## Al2Cu2Ni (space group Cm)
DFT-PBEsol results
remark: without LO-TO splitting
highest Γ-point phonon frequency: 383 1/cm

## PdPtLa2Mg4 (space group Amm2)
SevenNet-0 (machine-learned potential) results
remark: without LO-TO splitting
highest Γ-point phonon frequency: 217 1/cm

## CaCu2GaGe (space group Imm2)
DFT-PBEsol results
remark: without LO-TO splitting
highest Γ-point phonon frequency: 244 1/cm

## PtCoFe (space group P-6m2)
DFT-PBEsol results
remark: without LO-TO splitting
highest Γ-point phonon frequency: 292 1/cm

## CuCo5Ti6 (space group Immm)
EAM (force field) results
remark: without LO-TO splitting
highest Γ-point phonon frequency: 299 1/cm

## Ni6Pd2N (space group Fm-3m)
SevenNet-l3i5 (machine-learned potential) results
remark: without LO-TO splitting
highest Γ-point phonon frequency: 518 1/cm

## GaFe5V4 (space group P4/mmm)
PET-OMat-S (machine-learned potential) results
remark: without LO-TO splitting
highest Γ-point phonon frequency: 318 1/cm

## GaAg2CaS4 (space group I-42m)
DFT-PBEsol results
remark: without LO-TO splitting
highest Γ-point phonon frequency: 346 1/cm